| formula | symmetry | method | result |
|---|---|---|---|
| cubic PtLaRa2O6 | Fm-3m | r²SCAN | La 5d orbital occupancy per atom 1.5; occupied La 5d band centre relative to EF -3.19 eV; La 4f orbital occupancy per atom 0.3; occupied La 4f band centre relative to EF -2.05 eV; Pt 5d orbital occupancy per atom 7.3; occupied Pt 5d band centre relative to EF -4.28 eV |
| trigonal Na2GeTeO6 | P-31c | r²SCAN | Ge 4s orbital occupancy per atom 0.6; DOS-weighted average of E − E_VBM over occupied Ge 4s states -6.81 eV; Ge 4p orbital occupancy per atom 0.9; DOS-weighted average of E − E_VBM over occupied Ge 4p states -3.80 eV; Te 5s orbital occupancy per atom 0.8; DOS-weighted average of E − E_VBM over occupied Te 5s states -9.03 eV |
| monoclinic In5Mg7 | C2/m | r²SCAN | In 5s orbital occupancy per atom 1.5; occupied In 5s band centre relative to EF -5.28 eV; In 5p orbital occupancy per atom 2.8; occupied In 5p band centre relative to EF -2.93 eV |
| tetragonal Ga8Ag | I4/mmm | r²SCAN | Ag 4d orbital occupancy per atom 9.7; occupied Ag 4d band centre relative to EF -5.40 eV; Ga 4s orbital occupancy per atom 1.2; occupied Ga 4s band centre relative to EF -5.28 eV; Ga 4p orbital occupancy per atom 1.8; occupied Ga 4p band centre relative to EF -4.44 eV |
| Mn2FeCoP2 | Pmc21 | r²SCAN | Mn 3d orbital occupancy per atom 5.6; occupied Mn 3d band centre relative to EF -3.13 eV; Fe 3d orbital occupancy per atom 7.0; occupied Fe 3d band centre relative to EF -2.40 eV; Co 3d orbital occupancy per atom 8.0; occupied Co 3d band centre relative to EF -2.47 eV |
| Nb8Ru | I4/mmm | r²SCAN | Nb 4d orbital occupancy per atom 4.2; occupied Nb 4d band centre relative to EF -1.80 eV; Ru 4d orbital occupancy per atom 7.2; occupied Ru 4d band centre relative to EF -2.74 eV |
| hexagonal InHfH | P-6m2 | r²SCAN | Hf 5d orbital occupancy per atom 3.1; occupied Hf 5d band centre relative to EF -2.92 eV; In 5s orbital occupancy per atom 1.1; occupied In 5s band centre relative to EF -5.82 eV; In 5p orbital occupancy per atom 2.1; occupied In 5p band centre relative to EF -3.03 eV |
| rhombohedral lithium selenate (Li2SeO4) | R-3 | r²SCAN | Se 4p orbital occupancy per atom 1.4; DOS-weighted average of E − E_VBM over occupied Se 4p states -5.09 eV; O 2p orbital occupancy per atom 5.0; DOS-weighted average of E − E_VBM over occupied O 2p states -1.93 eV |
| tetragonal Bi4Zn2SrBa | I4mm | r2SCAN+rVV10 | Bi 6p orbital occupancy per atom 4.1; occupied Bi 6p band centre relative to EF -2.30 eV |
| tetragonal AlAu8 | I4/mmm | r²SCAN | Au 5d orbital occupancy per atom 9.7; occupied Au 5d band centre relative to EF -4.62 eV; Al 3p orbital occupancy per atom 2.4; occupied Al 3p band centre relative to EF -4.71 eV |
| YCu2Zn2 | P4/nmm | r²SCAN | Y 4d orbital occupancy per atom 2.4; occupied Y 4d band centre relative to EF -2.21 eV; Cu 3d orbital occupancy per atom 9.8; occupied Cu 3d band centre relative to EF -3.20 eV; Zn 3d orbital occupancy per atom 10; occupied Zn 3d band centre relative to EF -7.41 eV |
| orthorhombic Al3Ga8Y3 | Immm | r²SCAN | Al 3p orbital occupancy per atom 2.0; occupied Al 3p band centre relative to EF -4.38 eV |
| orthorhombic Ga5MnV | Cmmm | r²SCAN | V 3d orbital occupancy per atom 4.1; occupied V 3d band centre relative to EF -1.73 eV; Mn 3d orbital occupancy per atom 5.8; occupied Mn 3d band centre relative to EF -2.47 eV; Ga 4s orbital occupancy per atom 1.0; occupied Ga 4s band centre relative to EF -6.94 eV |
| tetragonal InRu4Y5 | P4/mmm | r²SCAN | In 5p orbital occupancy per atom 2.2; occupied In 5p band centre relative to EF -1.98 eV |
| monoclinic NH4V3O8 | P2_1/m | r2SCAN+rVV10 | O 2p orbital occupancy per atom 4.7; DOS-weighted average of E − E_VBM over occupied O 2p states -2.23 eV |
| Ca3Mg2Zn2 | C2/m | r²SCAN | Zn 3d orbital occupancy per atom 10; occupied Zn 3d band centre relative to EF -7.42 eV |
| Sc12Co5Te | Immm | r²SCAN | Sc 3d orbital occupancy per atom 1.9; occupied Sc 3d band centre relative to EF -1.52 eV; Co 3d orbital occupancy per atom 8.0; occupied Co 3d band centre relative to EF -1.88 eV; Te 5s orbital occupancy per atom 1.7; occupied Te 5s band centre relative to EF -12.95 eV |
| tetragonal RuFeLaGe2 | I-4m2 | r²SCAN | La 5d orbital occupancy per atom 2.2; occupied La 5d band centre relative to EF -2.76 eV; La 4f orbital occupancy per atom 0.2; occupied La 4f band centre relative to EF -2.01 eV; Fe 3d orbital occupancy per atom 6.6; occupied Fe 3d band centre relative to EF -3.06 eV |
| hexagonal GaCuMn | P-62m | r²SCAN | Ga 4p orbital occupancy per atom 2.8; occupied Ga 4p band centre relative to EF -3.75 eV |
| Li2CdGeO4 | Pmn21 | r²SCAN | Cd 4d orbital occupancy per atom 9.9; DOS-weighted average of E − E_VBM over occupied Cd 4d states -5.99 eV; Ge 4s orbital occupancy per atom 0.5; DOS-weighted average of E − E_VBM over occupied Ge 4s states -6.09 eV; Ge 4p orbital occupancy per atom 1.0; DOS-weighted average of E − E_VBM over occupied Ge 4p states -3.17 eV |
| orthorhombic In6Cu6Ca | Immm | r²SCAN | Cu 3d orbital occupancy per atom 9.7; occupied Cu 3d band centre relative to EF -3.25 eV; In 5s orbital occupancy per atom 1.2; occupied In 5s band centre relative to EF -5.72 eV; In 5p orbital occupancy per atom 2.4; occupied In 5p band centre relative to EF -3.42 eV |
| tetragonal Ga2PtPdBa | P4/nmm | r²SCAN | Ba 5p orbital occupancy per atom 5.9; occupied Ba 5p band centre relative to EF -13.32 eV; Pd 4d orbital occupancy per atom 9.4; occupied Pd 4d band centre relative to EF -3.22 eV; Pt 5d orbital occupancy per atom 9.1; occupied Pt 5d band centre relative to EF -3.31 eV |
| tetragonal Ru2MgO6 | P4_2/mnm | r²SCAN | Ru 4d orbital occupancy per atom 5.6; DOS-weighted average of E − E_VBM over occupied Ru 4d states -4.47 eV; O 2p orbital occupancy per atom 4.9; DOS-weighted average of E − E_VBM over occupied O 2p states -3.76 eV |
| tetragonal C8H4CuN4NiS4 | P4_2/mmc | r2SCAN+rVV10 | Cu 3d orbital occupancy per atom 9.3; occupied Cu 3d band centre relative to EF -3.84 eV; Ni 3d orbital occupancy per atom 8.7; occupied Ni 3d band centre relative to EF -1.68 eV; C 2p orbital occupancy per atom 2.2; occupied C 2p band centre relative to EF -6.31 eV |
| orthorhombic Y2TeO6 | P2_12_12_1 | r²SCAN | O 2p orbital occupancy per atom 5.0; DOS-weighted average of E − E_VBM over occupied O 2p states -1.86 eV |
| Rb2Ag2HgCl6 | R-3m | r2SCAN+rVV10 | Cl 3p orbital occupancy per atom 5.7; DOS-weighted average of E − E_VBM over occupied Cl 3p states -2.17 eV |
| monoclinic C6H2BrClI2 | P2_1 | r2SCAN+rVV10 | C 2p orbital occupancy per atom 3.0; H 1s orbital occupancy per atom 0.6; DOS-weighted average of E − E_VBM over occupied H 1s states -6.11 eV; I 5p orbital occupancy per atom 4.9; DOS-weighted average of E − E_VBM over occupied I 5p states -1.84 eV; Br 4p orbital occupancy per atom 5.0 |
| MgMnAs2O7 | P21/c | r2SCAN+U | O 2p orbital occupancy per atom 5.1; DOS-weighted average of E − E_VBM over occupied O 2p states -3.76 eV |
| hexagonal YBa3B9O18 | P6_3/m | r²SCAN | Ba 5p orbital occupancy per atom 5.9; DOS-weighted average of E − E_VBM over occupied Ba 5p states -9.99 eV; Y 4d orbital occupancy per atom 1.1; DOS-weighted average of E − E_VBM over occupied Y 4d states -2.64 eV; B 2p orbital occupancy per atom 1.1; DOS-weighted average of E − E_VBM over occupied B 2p states -4.79 eV |
| cubic UHO | F-43m | r²SCAN | H 1s orbital occupancy per atom 1.1; occupied H 1s band centre relative to EF -5.11 eV |
| tetragonal Ru2NiScB | P4/mmm | r²SCAN | Sc 3d orbital occupancy per atom 1.7; occupied Sc 3d band centre relative to EF -2.11 eV; Ni 3d orbital occupancy per atom 8.7; occupied Ni 3d band centre relative to EF -2.26 eV; Ru 4d orbital occupancy per atom 7.3; occupied Ru 4d band centre relative to EF -2.42 eV |
| orthorhombic Pt2YSi2 | Fmmm | r²SCAN | Y 4d orbital occupancy per atom 2.1; occupied Y 4d band centre relative to EF -3.06 eV; Pt 5d orbital occupancy per atom 9.0; occupied Pt 5d band centre relative to EF -4.49 eV; Si 3p orbital occupancy per atom 2.9; occupied Si 3p band centre relative to EF -4.50 eV |